B3LYP-D4/C-PCM gives the first transition state in the aqueous cleavage of the Si-O bond of Si(CH3)(OH)2-OH (a cluster model of a low-k organosilicate) by water (helped by H3PO4) (3 further explicit waters, etchant at 1 mol/L, associative path; at this point: Si-O forms and 2 H transfers) an interatomic distance r(Si-O) for the bond to the departing group of 1.782 Å, a magnitude of the unstable-mode frequency of 337 cm⁻¹, a Si-O distance (forming bond) of 2.247 Å and an entering group–reaction centre–leaving group angle of 175 deg.
B3LYP-D4/C-PCM predicts that Si(CH2OH)(OH)2–OSiH3 in aqueous solution (before the bond indicated by the dash is attacked) has an interatomic distance r(Si-O) for the bond to the departing group of 1.628 Å.
B3LYP-D4/C-PCM predicts that the second TS in the Si-O bond-breaking reaction of the SiO2 model cluster Si(OSiH3)3-OH with NH2O⁻(aq) (3 further explicit waters, etchant at 1 mol/L, associative path; at this point: Si-O breaks) has an interatomic distance r(Si-O) for the bond to the departing group of 2.494 Å and a magnitude of the unstable-mode frequency of 134 cm⁻¹.
B3LYP-D4/C-PCM gives the first transition state for Si–O bond cleavage in Si(OH)F2-OSiH3 (SiO2 cluster model) by HF in water (no further explicit waters, etchant at 1 mol/L, associative path; at this point: Si-F forms and H transfer) an interatomic distance r(Si-O) for the bond to the departing group of 1.595 Å, a magnitude of the unstable-mode frequency of 750 cm⁻¹, a Si-F distance (forming bond) of 2.160 Å and an entering group–reaction centre–leaving group angle of 87 deg.
B3LYP-D4/C-PCM predicts that IM3 of F⁻-mediated Si-O bond scission in the SiF3-OSi(OH)3 cluster (SiO2 model) in aqueous solution (2 further explicit waters, etchant at 1 mol/L, associative path; at this point: adduct) has an interatomic distance r(Si-O) for the bond to the departing group of 2.273 Å.
B3LYP-D4/C-PCM predicts that the second transition state in the aqueous cleavage of the Si-O bond of Si(NH2)(OH)2-OSiH3 (a cluster model of silicon oxynitride) by OH⁻ with N(CH3)4⁺ (3 further explicit waters, etchant at 1 mol/L, its parts already together, associative path; at this point: H transfer) has an interatomic distance r(Si-O) for the bond to the departing group of 1.791 Å and a magnitude of the unstable-mode frequency of 608 cm⁻¹.
B3LYP-D4/C-PCM gives the fourth transition state in the aqueous cleavage of the Si-O bond of Si(OSiH3)F2-OSiH3 (a cluster model of SiO2) by acid hydrolysis with H3O⁺ (6 further explicit waters, etchant at 1 mol/L, associative path; at this point: Si-O breaks) an interatomic distance r(Si-O) for the bond to the departing group of 2.290 Å and a magnitude of the unstable-mode frequency of 136 cm⁻¹.
B3LYP-D4/C-PCM gives the fifth transition state in the aqueous cleavage of the Si-O bond of SiF3-OZr(OH)3 (a cluster model of a silicate of Zr) by HF (3 further explicit waters, etchant at 1 mol/L, associative path; at this point: Si-O breaks) an interatomic distance r(Si-O) for the bond to the departing group of 2.739 Å and a magnitude of the unstable-mode frequency of 84 cm⁻¹.